First-principles data

* ZnInGaO₄ (R3m, no. 160), Se-on-O substitution, lattice site of multiplicity 3 and Wyckoff letter a, bonded to 1 Ga and 3 Zn, bond lengths averaging 1.98 Å: r2SCAN with HSE06 band edges (remark: a lower state may be missing; the host's gap may be too narrow) (+1/+2) charge transition level above the VBM 0.95 eV, (+1/+2) charge transition level below the CBM 2.08 eV, (0/+1) charge transition level above the VBM 1.21 eV, donor ionization energy (0/+1) 1.82 eV
* 3C-SiC (F-43m), Sb on Si's site: HSE06 + a hydrogenic model with r2SCAN's band mass (remark: this method missed its lab check) (0/+1) charge transition level above the VBM 2.19 eV, donor ionization energy (0/+1) 0.04 eV
* O on Bi's site in free-standing monolayer BiOCl: dielectric-dependent range-separated hybrid r2SCAN (remark: the same atoms are lower as another defect; one charge is never the lowest in HSE06 (negative U); such values missed their lab check) (+1/+2) charge transition level above the VBM 1.09 eV, (+1/+2) charge transition level below the CBM 3.84 eV, (+2/+1) charge transition level relative to the vacuum level -7.72 eV
* β-Ga₂O₃, As-on-O substitution, at the O site with 4 Ga neighbors (average distance 2.01 Å), spin moment 1 μB in the +4 charge state and 0 μB in the +3 charge state: DD-r2SCAN (remark: it has rearranged away from the named sites; one charge is never the lowest (negative U); an unsure charge correction) (+3/+4) charge transition level above the VBM 2.50 eV, (+3/+4) charge transition level below the CBM 3.04 eV
* In₃AlAs₄ (P-43m, no. 215), Mo-on-In substitution, chemically ordered alloy: HSE06 (remark: spin-orbit coupling matters here, and is left out; less sure for a partly filled d or f shell) (0/+1) charge transition level above the VBM 0.83 eV, donor ionization energy (0/+1) 0.21 eV
* α-Al₂O₃, Se-on-O substitution, total magnetization (μB): 0 for q = +2, 1 for q = +1: DD-r2SCAN (remark: one charge is never the lowest (negative U)) (+1/+2) charge transition level above the VBM 3.33 eV, (+1/+2) charge transition level below the CBM 6.82 eV
* tungstenite (WS₂) (P6₃/mmc, no. 194), interstitial Ru: DD-RSH-CAM (remark: a lower state may be missing; less sure for a partly filled d or f shell; this method missed its lab check) (0/+1) charge transition level above the VBM 0.61 eV, donor ionization energy (0/+1) 1.01 eV, acceptor ionization energy (-1/0) 1.04 eV, (-1/0) charge transition level below the CBM 0.57 eV
* O_i in a-In-Ga-O (In:Ga = 1:1), at a site where it rests at charge 0 as a peroxide ion, with O bonded to In at 2.24 Å, In at 2.39 Å, In at 2.63 Å, and O bonded to In at 2.13 Å, In at 2.17 Å, Ga at 2.34 Å: HSE06 (relaxed in HSE06) (remark: a learned potential made the glass; not checked against measurements, and a related check on crystals missed; one site in one model) (-2/0) charge transition level above the VBM 1.50 eV
* InAl₇N₈ (Cm, no. 8), Ni-on-Al substitution, chemically ordered alloy, 2a site, 4 N neighbors, mean bond length 1.91 Å: HSE06 (remark: less sure for a partly filled d or f shell; a charge may not be stable; the host's gap may be too narrow; this method missed its lab check) (-2/-1) charge transition level above the VBM 4.37 eV, (-2/-1) charge transition level below the CBM 0.18 eV
* Cu₂O (Pn-3m, no. 224), B-on-Cu substitution: G0W0 from r2SCAN + r2SCAN relaxation energies (remark: spin-orbit coupling matters here, and is left out; the carriers probably lie mostly on the host's atoms; not converged with the cell's size; not checked against measurements) (+1/+2) charge transition level above the VBM -0.05 eV, (0/+1) charge transition level above the VBM 0.59 eV
* diamond cubic Si (Fd-3m), Ir on Si's site: DD-RSH-CAM (remark: not converged with the cell's size; spin-orbit coupling matters here, and is left out; less sure for a partly filled d or f shell) acceptor ionization energy (-1/0) 0.94 eV, (-1/0) charge transition level below the CBM 0.14 eV; vs expt.: Si (Fd-3m): defect level below the conduction band 0.24 eV (for Ir, acceptor, substitutional, DLTS)
* HfO₂ (Pca2₁, no. 29), K-on-Hf substitution: DD-RSH-CAM (0/+3) charge transition level above the VBM 1.69 eV, (0/+3) charge transition level below the CBM 5.42 eV, acceptor ionization energy (-1/0) 1.83 eV, (-1/0) charge transition level below the CBM 5.27 eV
* HfZrO₄ (Cmmm, no. 65), C-on-Hf substitution: DD-RSH-CAM (remark: the carriers may be the host's own; a charge may not be stable) (+1/+4) charge transition level above the VBM 1.66 eV, (+1/+4) charge transition level below the CBM 4.79 eV
* rhombohedral LiNbO₃ (R3c, no. 161), Al-on-Li substitution: HSE06 (remark: the host's gap is unsure) (+1/+2) charge transition level above the VBM 4.59 eV, (+1/+2) charge transition level below the CBM 0.64 eV
* single Ru atom adsorbed on a suspended 2H-WSe₂ monolayer: dielectric-dependent range-separated hybrid r2SCAN (remark: the same atoms are lower as another defect; such values missed their lab check) (0/+1) charge transition level above the VBM 0.84 eV, donor ionization energy (0/+1) 1.74 eV, (+1/0) charge transition level relative to the vacuum level -4.93 eV, acceptor ionization energy (-1/0) 2.07 eV, (-1/0) charge transition level below the CBM 0.51 eV, (0/-1) charge transition level relative to the vacuum level -3.70 eV
* vacancy of B beside an adatom of H in free-standing monolayer h-BN: r2SCAN+rVV10 + SOC (remark: such values missed their lab check) acceptor ionization energy (-1/0) 1.91 eV, (0/-1) charge transition level relative to the vacuum level -4.14 eV